First-principles data

## InGa5P6 (P-4m2)
r²SCAN results
lowest optical phonon at the zone centre (negative if imaginary): 61.01 cm⁻¹
mean lattice thermal conductivity at 300 K: 49.29 W/(m K)
lattice thermal conductivity across the c axis at 300 K: 56.91 W/(m K)
lattice thermal conductivity along the c axis at 300 K: 34.07 W/(m K)
mean lattice thermal conductivity at 300 K with a single isotope of each element: 52.06 W/(m K)

## Ge1 Hf1 O8 Pb2 (Immm, orthorhombic)
PBEsol results
lowest optical phonon at the zone centre (negative if imaginary): 50.57 cm⁻¹
mean lattice thermal conductivity at 300 K: 7.008 W/(m K)
mean lattice thermal conductivity at 300 K with a single isotope of each element: 7.029 W/(m K)

## Al1 Ga2 Mn3 (Cmmm, orthorhombic)
PBEsol results
lowest optical phonon at the zone centre (negative if imaginary): 161.4 cm⁻¹

## NiO (P42/mmc)
rev-vdW-DF2 results
lowest optical phonon at the zone centre (negative if imaginary): 213.6 cm⁻¹

## Ga1 In4 P2 Sb3 (R3m, rhombohedral), (0001)-plane biaxial strain: +1.6%
r²SCAN results
lowest optical phonon at the zone centre (negative if imaginary): 28.70 cm⁻¹

## MgZr2In (Fm-3m)
PET-OMAD-S (machine-learned potential) results
lowest optical phonon at the zone centre (negative if imaginary): 151.0 cm⁻¹

## molybdenum diarsenide (Fd-3m, cubic)
PBEsol results
lowest optical phonon at the zone centre (negative if imaginary): 43.05 cm⁻¹

## C3 Nb1 Ti1 W1 (Amm2, orthorhombic)
PET-MAD-S 1.6 (machine-learned potential) results
lowest optical phonon at the zone centre (negative if imaginary): 109.4 cm⁻¹